compound, system, method, remark, result
amorphous oxide of In and Ga in the atomic ratio 2:1, "O atom (bonded to 4 In; 3.75 Å from the defect) at interstitial H (charge +1; as a hydroxyl; nearest metals In at 2.5 Å, Ga at 2.6 Å, In at 2.6 Å, Ga at 2.8 Å and In at 2.8 Å)", DFT (r2SCAN), such values missed their lab check; a learned potential made the glass, C_Q (e²qQ/h) of ¹⁷O 1.80 MHz; EFG asymmetry parameter η 0.86
amorphous oxide of In and Ga in the atomic ratio 1:5, "O atom (bonded to 3 Ga at 1.85 to 1.91 Å), melt-quench model no. 4, without defects", LAK on r²SCAN geometries, such values missed their lab check; a learned potential made the glass, C_Q (e²qQ/h) of ¹⁷O 5.01 MHz
amorphous oxide with a metal composition of In:Ga:Zn = 2:3:1, "O atom (of a hydroxyl; neighbours In at 2.29 Å (which has 6 O), In at 2.38 Å (5 O), In at 2.41 Å (6 O); H at 0.983 Å; 0.98 Å from the defect) at interstitial H (charge -1; as a hydroxyl; nearest metals Ga at 2.3 Å, In at 2.8 Å, In at 2.8 Å, In at 2.9 Å and Ga at 2.9 Å)", DFT (r2SCAN), "such values missed their lab check; a learned potential made the glass; metals trap two of the electrons, and in HSE06 such forms are almost never as stable as charge +1; includes a lasting rearrangement of the glass", C_Q (e²qQ/h) of ¹⁷O -5.44 MHz; EFG asymmetry parameter η 0.43
In2O3 with an amorphous structure, "O atom (of a hydroxyl; neighbours In at 2.19 Å (which has 6 O), In at 2.27 Å (6 O), In at 2.29 Å (5 O); H at 0.973 Å; 0.97 Å from the defect) at interstitial H (charge -1; as a hydroxyl; nearest metals In at 2.6 Å, In at 2.7 Å, In at 2.7 Å, In at 2.9 Å and In at 3.5 Å)", DFT (r2SCAN), "such values missed their lab check; a learned potential made the glass; it may ionize in a larger cell; metals trap two of the electrons, and in HSE06 such forms are almost never as stable as charge +1; includes a lasting rearrangement of the glass", C_Q (e²qQ/h) of ¹⁷O -5.70 MHz; EFG asymmetry parameter η 0.19
amorphous oxide of In and Zn in the atomic ratio 2:1, "O atom (bonded to 3 In and 1 Zn; 3.36 Å from the defect) at interstitial H (charge +1; as a hydroxyl; nearest metals Zn at 2.5 Å, In at 2.6 Å, In at 2.6 Å, Zn at 2.7 Å and In at 2.8 Å)", DFT (r2SCAN), such values missed their lab check; a learned potential made the glass, C_Q (e²qQ/h) of ¹⁷O -1.73 MHz; EFG asymmetry parameter η 0.85
amorphous In-Ga-Zn oxide (In:Ga:Zn = 2:1:2), "O atom (bonded to 2 In, 1 Ga and 1 Zn; 2.60 Å from the defect) at an O vacancy with one H 2.3 Å away (charge -1; as H on metal; the missing O was bonded to 2 In and 1 Zn; the metals nearest to the vacant site are In at 1.6 Å, In at 1.8 Å, Zn at 2.3 Å, Zn at 2.8 Å and Zn at 3.3 Å)", HSE06 on r²SCAN geometries, "such values missed their lab check; a learned potential made the glass; metals trap two of the electrons, and in HSE06 such forms are almost never as stable as charge +1", C_Q (e²qQ/h) of ¹⁷O -3.10 MHz
amorphous oxide with a metal composition of In:Ga:Zn = 2:1:3, "O atom (bonded to 2 In and 1 Zn; 3.33 Å from the defect) at an O vacancy holding two H (charge +2; as one H on metal and a hydroxyl; the missing O was bonded to 3 In and 1 Zn; nearest metals In at 2.1 Å, In at 2.1 Å, Zn at 2.5 Å, In at 2.6 Å and Zn at 3.2 Å)", DFT (r2SCAN), such values missed their lab check; a learned potential made the glass, C_Q (e²qQ/h) of ¹⁷O 3.19 MHz; EFG asymmetry parameter η 0.78
amorphous In-Ga-Zn oxide (In:Ga:Zn = 1:2:1), "O atom (bonded to 2 Ga and 2 Zn; 2.80 Å from the defect) at an O vacancy holding two H (charge 0; as two H on metals; the missing O was bonded to 2 Ga and 1 Zn; nearest metals Ga at 1.7 Å, Zn at 2.6 Å, Ga at 2.6 Å, Ga at 3.1 Å and Ga at 3.1 Å)", LAK on r²SCAN geometries, such values missed their lab check; a learned potential made the glass; includes a lasting rearrangement of the glass, C_Q (e²qQ/h) of ¹⁷O 1.00 MHz
amorphous In-Ga-Zn oxide (In:Ga:Zn = 3:2:1), "O atom (bonded to 3 Ga; 3.37 Å from the defect) at interstitial H (charge +1; as a hydroxyl; nearest metals Ga at 2.3 Å, Zn at 2.5 Å, Ga at 2.7 Å, In at 2.7 Å and Ga at 3.0 Å)", LAK on r²SCAN geometries, such values missed their lab check; a learned potential made the glass, C_Q (e²qQ/h) of ¹⁷O 5.51 MHz
amorphous oxide with a metal composition of In:Ga:Zn = 3:1:1, "O atom (bonded to 2 In, 1 Ga and 1 Zn; to 2 In and 1 Ga without the defect; 3.87 Å from the defect) at interstitial H (charge +1; as a hydroxyl; nearest metals Zn at 2.3 Å, In at 2.6 Å, In at 2.6 Å, In at 2.6 Å and In at 3.0 Å)", LAK on r²SCAN geometries, such values missed their lab check; a learned potential made the glass; the structure isn't a minimum in HSE06; includes a lasting rearrangement of the glass, C_Q (e²qQ/h) of ¹⁷O -2.71 MHz
amorphous oxide of Ga and Zn in the atomic ratio 1:5, "O atom (neighbours Zn at 1.79 Å (which has 3 O), Zn at 1.91 Å (4 O), Zn at 1.91 Å (4 O); 3.02 Å from the defect) at an O vacancy (charge 0; the missing O was bonded to 1 Ga and 2 Zn; nearest metals Ga at 1.5 Å, Zn at 1.5 Å, Zn at 2.2 Å, Zn at 3.2 Å and Zn at 3.6 Å)", LAK on r²SCAN geometries, such values missed their lab check; a learned potential made the glass, C_Q (e²qQ/h) of ¹⁷O 3.32 MHz; EFG asymmetry parameter η 0.89
amorphous oxide of In and Zn in the atomic ratio 1:5, "O atom (bonded to 1 In and 3 Zn; 2.61 Å from the defect) at interstitial H (charge +1; as a hydroxyl; nearest metals Zn at 2.4 Å, Zn at 2.4 Å, Zn at 2.5 Å, Zn at 2.8 Å and Zn at 2.8 Å)", DFT (r2SCAN), such values missed their lab check; a learned potential made the glass, C_Q (e²qQ/h) of ¹⁷O -2.46 MHz; EFG asymmetry parameter η 0.56
amorphous oxide of Ga and Zn in the atomic ratio 1:2, "O atom (bonded to 2 Ga and 1 Zn at 1.85 to 1.96 Å), melt-quench model no. 4, without defects", LAK on r²SCAN geometries, such values missed their lab check; a learned potential made the glass, C_Q (e²qQ/h) of ¹⁷O 3.80 MHz
amorphous In-Ga oxide (In:Ga = 1:1), "O atom (bonded to 1 In and 2 Ga; 2.92 Å from the defect) at interstitial H (charge +1; as a hydroxyl; nearest metals In at 2.5 Å, In at 2.6 Å, In at 2.7 Å, Ga at 2.8 Å and Ga at 2.8 Å)", HSE06 on r²SCAN geometries, such values missed their lab check; a learned potential made the glass; includes a lasting rearrangement of the glass, C_Q (e²qQ/h) of ¹⁷O 6.33 MHz
a-InGaZnO4 at a low density of 5.24 g/cm³, "O atom (of a hydroxyl; neighbours Zn at 2.00 Å (which has 3 O), In at 2.14 Å (5 O); H at 0.963 Å; 0.96 Å from the defect) at interstitial H (charge -1; as a hydroxyl; nearest metals Zn at 2.6 Å, In at 2.7 Å, Ga at 3.4 Å, Ga at 3.5 Å and Zn at 3.6 Å)", LAK on r²SCAN geometries, "such values missed their lab check; a learned potential made the glass; metals trap two of the electrons, and in HSE06 such forms are almost never as stable as charge +1; includes a lasting rearrangement of the glass", C_Q (e²qQ/h) of ¹⁷O -7.08 MHz; EFG asymmetry parameter η 0.60
amorphous oxide with a metal composition of In:Ga:Zn = 1:4:1, "O atom (bonded to 2 Ga and 1 Zn; 2.69 Å from the defect) at an O vacancy holding two H (charge 0; as two H on metals; the missing O was bonded to 3 Ga and 1 Zn; nearest metals Ga at 1.7 Å, Ga at 2.0 Å, Ga at 2.4 Å, Zn at 2.7 Å and Ga at 3.5 Å)", DFT (r2SCAN), such values missed their lab check; a learned potential made the glass, C_Q (e²qQ/h) of ¹⁷O 4.88 MHz; EFG asymmetry parameter η 0.84
amorphous oxide with a metal composition of In:Ga:Zn = 1:3:2, "O atom (bonded to 1 In, 1 Ga and 1 Zn at 1.81 to 2.16 Å), melt-quench model no. 6, without defects", LAK on r²SCAN geometries, such values missed their lab check; a learned potential made the glass, C_Q (e²qQ/h) of ¹⁷O 4.77 MHz
amorphous oxide of In and Ga in the atomic ratio 3:1, "O atom (bonded to 4 In; 3.88 Å from the defect) at interstitial H (charge -1; as a hydroxyl; nearest metals In at 2.4 Å, Ga at 2.6 Å, In at 2.6 Å, In at 2.7 Å and In at 2.8 Å)", LAK on r²SCAN geometries, "such values missed their lab check; a learned potential made the glass; it may ionize in a larger cell; metals trap two of the electrons, and in HSE06 such forms are almost never as stable as charge +1", C_Q (e²qQ/h) of ¹⁷O -2.10 MHz
amorphous oxide of In and Zn in the atomic ratio 1:1, "O atom (bonded to 1 In and 3 Zn; 2.90 Å from the defect) at an O vacancy (charge +2; the missing O was bonded to 1 In and 2 Zn; nearest metals Zn at 2.0 Å, In at 2.1 Å, Zn at 2.4 Å, Zn at 3.4 Å and Zn at 3.4 Å)", LAK on r²SCAN geometries, such values missed their lab check; a learned potential made the glass; includes a lasting rearrangement of the glass, C_Q (e²qQ/h) of ¹⁷O -1.84 MHz
amorphous In-Zn oxide (In:Zn = 1:2), "O atom (bonded to 1 In and 2 Zn; 2.73 Å from the defect) at an O vacancy holding two H (charge 0; as two H on metals; the missing O was bonded to 2 In and 2 Zn; nearest metals Zn at 1.9 Å, In at 2.4 Å, Zn at 2.6 Å, In at 2.8 Å and Zn at 3.0 Å)", LAK on r²SCAN geometries, such values missed their lab check; a learned potential made the glass, C_Q (e²qQ/h) of ¹⁷O 3.29 MHz
amorphous oxide with a metal composition of In:Ga:Zn = 5:1:3, "O atom (bonded to 2 In and 2 Zn; 2.84 Å from the defect) at interstitial H (charge -1; as H on metal; nearest metals Zn at 1.7 Å, In at 1.9 Å, Zn at 2.6 Å, In at 3.2 Å and In at 3.3 Å)", HSE06 on r²SCAN geometries, such values missed their lab check; a learned potential made the glass; usually not the lowest form at this charge; includes a lasting rearrangement of the glass, C_Q (e²qQ/h) of ¹⁷O 2.64 MHz
amorphous Ga-Zn oxide (Ga:Zn = 5:1), "O atom (bonded to 3 Ga; 2.88 Å from the defect) at an O vacancy holding two H (charge +2; as one H on metal and a hydroxyl; the missing O was bonded to 2 Ga and 1 Zn; nearest metals Ga at 1.8 Å, Ga at 2.1 Å, Zn at 2.5 Å, Ga at 2.9 Å and Ga at 3.1 Å)", DFT (r2SCAN), such values missed their lab check; a learned potential made the glass, C_Q (e²qQ/h) of ¹⁷O 5.82 MHz; EFG asymmetry parameter η 0.24
Ga2O3 with an amorphous structure, "O atom (bonded to 3 Ga; 2.53 Å from the defect) at interstitial H (charge -1; as H on metal; nearest metals Ga at 1.6 Å, Ga at 1.8 Å, Ga at 2.8 Å, Ga at 2.9 Å and Ga at 3.0 Å)", LAK on r²SCAN geometries, such values missed their lab check; a learned potential made the glass; usually not the lowest form at this charge, C_Q (e²qQ/h) of ¹⁷O 4.94 MHz
amorphous oxide with a metal composition of In:Ga:Zn = 1:3:6, "O atom (bonded to 2 Ga and 2 Zn; 2.86 Å from the defect) at interstitial H (charge -1; as a hydroxyl; nearest metals Zn at 2.3 Å, Zn at 2.5 Å, Ga at 2.6 Å, Ga at 2.6 Å and Zn at 2.7 Å)", DFT (r2SCAN), "such values missed their lab check; a learned potential made the glass; it may ionize in a larger cell; metals trap two of the electrons, and in HSE06 such forms are almost never as stable as charge +1", C_Q (e²qQ/h) of ¹⁷O -3.25 MHz; EFG asymmetry parameter η 0.15